{"formula": "bare anatase TiO2(101)", "case": "ordered monolayer of the phosphonic acid C6H6F9O3P (R-PO(OH)2 → RPO3H* + H*, R = 1H,1H,2H,2H-perfluorohexyl, H* on a surface anion), 2.58 molecules per nm², 1 per cell", "xc": "rev-vdW-DF2", "remark": "this kind of calculation missed its lab check", "monolayer thickness (top atom of the uncoated surface to top atom of the molecules, excluding H) [angstrom]": 7.8}